formula; symmetry; system; method; result
Pt2NiCu9; #65; neutral missing Cu atom (v_Cu) (site 3 of 4), supercell size: 24 atoms, reference: pure elements; DFT-r2SCAN; E_f 1.44 eV
Ag2ZnSiO4; #7; Nb at the Si position (Nb_Si), 1 of 4 replaced; DFT-HSE06; "computed largest eigenvalue gap in the neighborhood of the Fermi level 1.996 eV; computed highest occupied to lowest unoccupied eigenvalue gap 0.000 eV"